With r2SCAN+rVV10, we obtain for hexagonal As1 Ni2 Te2 [P63/mmc, no. 194] a magnitude of CQ(As) of 89.7 MHz, a position of the highest-frequency peak in the arsenic NQR spectrum of 44.8 MHz, a zz component of the Te electric-field-gradient tensor in its principal axis system of -6.89 ×10²¹ V/m² and an EFG asymmetry parameter η at the Te site of 0.00.

Calculations on triclinic C26H14Cl2N2O4 [P-1, no. 2] with r2SCAN+rVV10 shifted to the HSE06 gap yield a refractive index at 589 nm in a direction 37° from the a axis of 1.12, an index of refraction at 589 nm along a principal axis tilted 32° from b of 1.96 and a refractive index (589 nm, nearly ⊥ ab plane) of 2.96.

With r2SCAN shifted to the HSE06 gap + SOC, we obtain for orthorhombic Ca1 Cl5 Rb1 Tl2 [Immm, no. 71] a long-wavelength refractive index of 1.80, a high-frequency dielectric constant ε∞ of 3.25, a RI at 589 nm of 1.85, a static electronic birefringence of 0.062, a 589 nm birefringence of 0.069 and an Abbe's number of 24.

Calculations on rhombohedral B6 Ca1 O18 Sr6 Zr1 [R-3, no. 148] with DFT-HSE06 yield a calculated smallest direct band-gap energy Eg,dir of 6.12 eV and a calculated Eg (with SOC) of 6.07 eV.

With DFT-r2SCAN, we obtain for the Mössbauer hyperfine parameters of 119Sn in monoclinic Bi2 Pd8 Sn1 [C2/m, no. 12] an isomer shift (IS) at the Sn site relative to CaSnO3 or SnO2 of 1.50 mm/s, a Mössbauer quadrupole splitting of tin of 0.53 mm/s, a zz component of the Sn electric-field-gradient tensor in its principal axis system of -6.43 ×10²¹ V/m² and an EFG asymmetry parameter η at the Sn site of 0.04.

Calculations on triclinic C16H10HgN4O2 [P-1, no. 2] with r2SCAN+rVV10 shifted to the HSE06 gap yield a calculated offset of the absorption onset above the band gap of 0.01 eV, an E_onset (direct absorption, α = 10/μm) of 3.04 eV, a direct contribution to the absorption coefficient at 589 nm of 0.00 per μm and a photovoltaic efficiency limit of a 0.5 μm film from direct optical transitions of 8.7 %.

With DFT-r2SCAN, we obtain for tetragonal Co1 Hf2 Mo1 [P4/mmm, no. 123] a closest Hf–Co contact distance of 2.79 Å and a closest Hf–Mo contact distance of 2.83 Å.

With r2SCAN+rVV10, we obtain for orthorhombic Cu2 Se4 Sn1 Sr1 [I222, no. 23] a formation energy from the elements of -0.78 eV atom⁻¹.

With DFT-r2SCAN, we obtain for tetragonal As1 Ca1 F1 Zn1 [P4/nmm, no. 129] an electron band mass of 0.27 m_e.

With DFT-r2SCAN, we obtain for monoclinic O8 P2 Sn1 Sr1 [C2/c, no. 15] an electron DOS effective mass of 0.67 m_e, a conduction band effective density of states Nc at 300 K of 1.4e+19 cm⁻³, an E_CB2 − E_CB1 of 0.54 eV, an effective mass of a hole (m*h) of 2.4 m_e, a hole density-of-states effective mass of 2.7 m_e and a hole effective density of states (Nv) at 300 K of 1.1e+20 cm⁻³.

With DFT-r2SCAN, we obtain for monoclinic C10H10Ag3N3O12S2 [Pc, no. 7] a non-SOC r2SCAN band gap of 2.75 eV.

Calculations on CaBe2Ge2-type UCo2P2 with DFT-r2SCAN yield a total magnetic moment per atom of 0.00 Bohr magnetons per atom.

With DFT-r2SCAN, we obtain for tetragonal Ga2 Ir1 Ti3 [P4/mmm, no. 123] an intensity reflection coefficient at 450 nm of 50 %, an intensity reflection coefficient at 550 nm of 54 %, an intensity reflection coefficient at 633 nm of 57 % and an intensity reflection coefficient at 650 nm of 57 %.

Calculations on BaFeF5 [C2/c] with r2SCAN+U yield a TN of 21 K, a mean-field transition temperature TMF of 121 K, a Curie–Weiss temperature of -123 K, an energy span of the magnon dispersion of 12 meV, a fastest spin-wave speed of 7.1 km s⁻¹ and a slowest magnon speed of 0.92 km s⁻¹. In the lab, BaFeF5 (phase not stated) shows a Curie-Weiss temperature of -78 K (magnetic susceptibility). In the lab, BaFeF5 (tetragonal, I4) shows a Néel temperature of 35 K (magnetometry).

With DFT-r2SCAN, we obtain for tetragonal Ag4 Ga8 La1 [I4/mmm, no. 139] an unscreened Drude plasma frequency ħω_p of 4.82 eV, an unscreened plasma energy (minimum over polarisation directions) of 4.42 eV, a lowest plasmon energy ħω_pl of 12.65 eV, a LSPR quality factor −ε′/ε″ (λ = 633 nm) of 0.70, a solar-weighted absorptance of an optically thick sample of 26 % and a luminous transmittance T_lum for a 10 nm thin film of 16 %.

With r2SCAN+rVV10 shifted to the HSE06 gap, we obtain for TlSnAsF6 [P3] an E_onset (direct absorption, α = 1/μm) of 4.39 eV, a calculated offset of the absorption onset above the band gap of 0.07 eV, an E_onset (direct absorption, α = 10/μm) of 5.44 eV, a direct contribution to the absorption coefficient at 589 nm of 0.00 per μm and a photovoltaic efficiency limit of a 0.5 μm film from direct optical transitions of 0.0 %.

With DFT-r2SCAN, we obtain for tetragonal Al2 Pd9 Sc1 [P4/mmm, no. 123] a volume-normalised absorption cross-section of a small spherical particle in water over 400–700 nm of 13 μm²/μm³ and a volume-normalised absorption cross-section of a small spherical particle in water over 700–1350 nm of 5.2 μm²/μm³.

With DFT-r2SCAN, we obtain for hexagonal Au1 Ba3 In2 Sr3 [P-62m, no. 189] a logarithmic volume derivative of the magnetic moment of 1.00 and an inverse volume compressibility of 19.8 GPa.

Calculations on NiAg2Zn3 [Cmmm] with DFT-r2SCAN yield an intensity reflection coefficient at 450 nm of 51 %, an intensity reflection coefficient at 550 nm of 49 %, an intensity reflection coefficient at 633 nm of 65 % and an intensity reflection coefficient at 650 nm of 68 %.

With DFT-r2SCAN, we obtain for SrLa2Au3 [Cmmm] a shear modulus of 20.5 GPa, a Young's modulus of 55.3 GPa, a transverse contraction ratio of 0.35, a density of 9.78 g/cc, an inverse volume compressibility of 60.6 GPa and an elastic anisotropy (universal index) of 0.11.

With DFT-r2SCAN, we obtain for C14 Laves phase DyOs2 an interband part of Im ε(ω) at a photon energy of 0.5 eV of 75, an interband part of Im ε(ω) at a photon energy of 0.75 eV of 61, an interband part of Im ε(ω) at a photon energy of 1 eV of 48, an interband part of Im ε(ω) at a photon energy of 1.25 eV of 35, an interband part of Im ε(ω) at a photon energy of 1.5 eV of 37 and an interband part of Im ε(ω) at a photon energy of 2 eV of 36.

With DFT-r2SCAN, we obtain for trigonal In2 Pd3 Sc1 [P-3m1, no. 164] a ρλ along the worst axis of 16.0 ×10⁻¹⁶ Ω m².

Calculations on Cs2TiP2 [Ibam] with r2SCAN+rVV10 shifted to the HSE06 gap yield a long-wavelength refractive index of 2.72, a high-frequency dielectric constant ε∞ of 7.40, a RI at 589 nm of 2.62, a static electronic birefringence of 1.041, a 589 nm birefringence of 0.993 and an E_onset (direct absorption, α = 1/μm) of 0.99 eV.

With DFT-HSE06, we obtain for monoclinic Ag1 O8 Rb1 Re2 [C2/m, no. 12] a calculated Eg of 4.22 eV.